Simulation summary

1. SiH(NMe2)3 adsorbed on hydroxylated wurtzite ZnO(0001), with 5.6 bridging OH per nm², coverage 0.92 per nm², intact: r²SCAN+rVV10 (remark: the slab has an unscreened polarization field; a bond of the surface opens) shortest bond from adsorbate N to surface Zn 2.08 Å, shortest bond from adsorbate Si to surface O 1.75 Å, largest change in Si-N bond length on adsorption 0.212 Å, largest change in C-N bond length on adsorption 0.033 Å, largest change in Si-H bond length on adsorption 0.022 Å